Simulation summary

At the DFT-HSE06 level, Gd at the Ta position (Gd_Ta) in orthorhombic LaTaO₄ (1 of 4 replaced) (remark: doubtful: it includes the strain energy of another functional's geometry) shows an energy of substitution of 3.56 eV.

At the DFT-HSE06 level, Ga at the Pt position (Ga_Pt) in rhombohedral Mg₄Pt₂PdAu (space group R3̄m, No. 166) (1 of 8 replaced) shows an energy of substitution of 1.51 eV.

According to PET-OMat-S (machine-learned potential), Bi at the Mn position (Bi_Mn) in L10 MnAl (1 of 16 replaced) has an energy of substitution of 3.67 eV.

At the DFT-HSE06 level, Ni at the Si position (Ni_Si) in gupeiite (Fe₃Si) (1 of 8 replaced) (remark: doubtful: it includes the strain energy of another functional's geometry) shows an energy of substitution of -0.24 eV.

At the DFT-PBEsol level, Ge at the Sb position (Ge_Sb) in Th3P4-type Th₃Sb₄ (1 of 16 replaced) shows an energy of substitution of 0.67 eV.

At the r²SCAN+SOC level, Si at the C position (Si_C) (next to 2 Ta and 4 Ti) in monoclinic Ti₅Ta₃C₄ (space group Cm, No. 8) (1 of 8 replaced) (remark: doubtful: it includes the strain energy of another functional's geometry) shows an energy of substitution of 3.55 eV.

At the DFT-PBEsol level, Mg at the Ag position (Mg_Ag) in hexagonal Co₃Ag (space group P6̄m2, No. 187) (1 of 9 replaced) (remark: doubtful) shows an energy of substitution of -0.98 eV.

At the r²SCAN-L level, Ta at the Co position (Ta_Co) in hexagonal Co₃Si (space group P6₃/mmc, No. 194) (1 of 18 replaced) (remark: doubtful: it includes the strain energy of another functional's geometry) shows an energy of substitution of 0.02 eV.

According to DFT-PBEsol, Pb at the Nb position (Pb_Nb) in cubic Nb₃Al₂C (space group P4₁32, No. 213) (1 of 24 replaced) has an energy of substitution of 4.35 eV.

At the SevenNet-l3i5 (machine-learned potential) level, Cl at the Te position (Cl_Te) (site 2 of 2) in rhombohedral ordered ZnS₀.₇₅Te₀.₂₅ (space group R3m, No. 160) (1 of 6 replaced) shows an energy of substitution of -0.99 eV.

According to DFT (LDA), N at the O position (N_O) in tetragonal MgCdZn₂O₄ (space group I4̄, No. 82) (1 of 16 replaced) (remark: doubtful: it includes the strain energy of another functional's geometry) has an energy of substitution of 4.75 eV.

At the GAM level, Al at the Zn position (Al_Zn) in tetragonal Sc₄AgZn (space group P4/mmm, No. 123) (1 of 4 replaced) shows an energy of substitution of -0.31 eV.

At the DFT (LDA) level, Bi at the Sn position (Bi_Sn) (site 2 of 4) in trigonal TaSn₄S₆Se₄ (space group P3m1, No. 156) (1 of 12 replaced) (remark: doubtful: it includes the strain energy of another functional's geometry) shows an energy of substitution of 1.24 eV.

At the DFT-r2SCAN level, Pb substituting for Ga in Ta10Ga6C (space group P-31m) (1 in 12) shows an energy of substitution of 2.31 eV.

According to DFT-PBEsol, Bi at the Cu position (Bi_Cu) in chalcopyrite-type CuPN₂ (1 of 8 replaced) (remark: doubtful: two programs disagree under PBEsol) has an energy of substitution of 6.03 eV.

According to PET-OMat-S (machine-learned potential), Fe at the Ru position (Fe_Ru) in orthorhombic La₃Ru (space group Pnma, No. 62) (1 of 8 replaced) has an energy of substitution of 1.09 eV.